Calculated properties

The initial uptake of (2,4-dimethylpentadienyl)(ethylcyclopentadienyl)ruthenium after the inhibitor bis(dimethylamino)dimethylsilane (100 Pa; a full layer wherever it stays) on clean TiN(100) vs. amorphous Si3N4 (4.3 NH2/nm², 4.3 NH/nm²) (precursor pressure of 10 Pa) was studied in transition-state theory on rev-vdW-DF2//r²SCAN+rVV10 (no better than guessing on published processes) (remark: this method missed its lab check on sticking probabilities; first steps on ideal surfaces, not a film's selectivity; one patch of a glass that a learned potential made; the limits are for a further step that takes 1 s or no time; the slab has a lower form; this approach missed its lab check on selectivity; uptake on Si3N4 may be too low; uptake on TiN(100) may be too low), where its lower bound of log10 of the TiN(100)-to-Si3N4 uptake-rate ratio at 150 °C equals 0.1, its lower bound of log10 of the TiN(100)-to-Si3N4 uptake-rate ratio at 250 °C equals 3.3, its lower bound of log10 of the TiN(100)-to-Si3N4 uptake-rate ratio at 350 °C equals 1.1, its upper bound on log10(r_TiN(100)/r_Si3N4) at 150 °C equals 10.7, its upper bound on log10(r_TiN(100)/r_Si3N4) at 250 °C equals 7.4 and its upper bound on log10(r_TiN(100)/r_Si3N4) at 350 °C equals 5.2.